Simulation summary

1. bismuth selenide in P2₁/m, (100) facet, t_film = 21.7 Å: WC EA 4.61 eV
2. MgSc₂Co in P4/mmm, Zr-on-Sc substitution (Zr_Sc), on 1 of 16 sublattice sites: DFT-PBEsol average DOS within approximately ±0.4 eV of the Fermi level 0.807 states/eV per atom, DOS spin polarization near EF -0.85 %, total spin magnetic moment of the cell 4.3 μ_B, maximum local spin moment 0.632 μ_B
3. Nb2W2Mo in Fmm2, (110) surface, 5.2 Å film: DFT-r2SCAN mean nearest-neighbour distance 2.545 Å, slab thickness between the outermost nuclei 3.721 Å, shortest interatomic distance 2.460 Å
4. Mg₆La₂Si₃ in P31m: GAM average DOS within approximately ±0.4 eV of the Fermi level 0.337 states/eV per atom
5. Y₃Sc₃In₂N₈ in P2/m, C-on-N substitution (C_N) (next to 1 In, 2 Sc and 3 Y), on 1 of 16 sublattice sites: DFT-PBEsol ΔE_sub 3.86 eV
6. In₈Ga₄Sb₅P₇ in C2: DFT-r2SCAN formation energy from the elements -0.28 eV/atom
7. YSc₂Al in P4mm, (110) facet, t_film = 11.7 Å: HSEsol calculated band gap 0.00 eV
8. CsMo3Te3 in P63/m, (10-10) surface, 8.7 Å film: rev-vdW-DF2 (remark: doubtful) work function Φ 2.94 eV
9. orthorhombic dimolybdenum carbide, (110) facet, t_film = 7.4 Å: r²SCAN+SOC average DOS within approximately ±0.2 eV of the Fermi level 0.669 states/eV per atom
10. CoF2 in Pa-3, neutral Co vacancy, 24-atom cell, F-rich: BLYP (remark: not the ground state; doubtful: it includes the strain energy of another functional's geometry) formation energy -4.68 eV
11. SrAg6F8 in R-3, O substituting for F (7-fold site), 1 in 24: r²SCAN+D3(BJ)-ATM total spin magnetic moment of the cell 1 μ_B, maximum local spin moment 0.318 μ_B
12. ordered TaSe₀.₂₅S₂.₇₅ in Pm: PET-OMat-S (machine-learned potential) (remark: doubtful: it includes the strain energy of another functional's geometry) formation energy referenced to the P21/m phases of TaSe₃ and TaS₃ -12.34 meV/atom
13. Na4InBr5 in I4/m, (110) surface, 13.5 Å film: DFT (LDA) EA 2.26 eV
14. NiCuAl in Cmcm, (001) surface, 7.6 Å film: DFT-r2SCAN average DOS within approximately ±0.2 eV of the Fermi level 0.428 states/eV per atom
15. TaCo₂Al in Fm-3m, Cr-on-Al substitution (Cr_Al), on 1 of 8 sublattice sites: DFT-r2SCAN average DOS within approximately ±0.4 eV of the Fermi level 0.264 states/eV per atom, DOS spin polarization near EF 96.33 %, total spin magnetic moment of the cell 19 μ_B, maximum local spin moment 2.746 μ_B
16. Ti₄NbMo₃C₄ in R3m, neutral Ti-on-Mo antisite (Ti_Mo), cell size N_atoms = 24: OFR2 average DOS within approximately ±0.4 eV of the Fermi level 0.772 states/eV per atom
17. ZrNb₂N₃ in P-6m2: DFT-HSE06 average DOS within approximately ±0.4 eV of the Fermi level 0.228 states/eV per atom
18. K2Ir2TeSe3 in Cm: DFT-r2SCAN formation energy referenced to the R-3m phases of KIrTe₂ and KIrSe₂ 16.18 meV/atom
19. BaGa₃Al in I4mm: MACE-MPA-0 (machine-learned potential) (remark: without LO-TO splitting) highest optical phonon frequency at Γ 262 1/cm
20. delafossite PdCoO₂ in R-3m: DFT (LDA) average DOS within approximately ±0.4 eV of the Fermi level 0.449 states/eV per atom
21. BaPt₄Si₄ in I4/m, (100) facet, t_film = 12.7 Å: DFT-PBEsol surface energy γ 1.36 J/m2
22. rock-salt SnSe in Fm-3m, Li substituting for Sn, 1 in 16: DFT-r2SCAN (remark: doubtful) ΔE_sub -1.66 eV
23. Ge₂Si in P2₁, (001) facet, 11.7-Å-thick slab passivated with hydrogen: DFT-HSE06 calculated band gap 1.85 eV
24. Ti₅Sn₃O in P6₃/mcm, neutral interstitial O (Oᵢ), relative to the pure elements, supercell of 36 atoms: DFT (LDA) (remark: doubtful: it includes the strain energy of another functional's geometry) formation energy -3.21 eV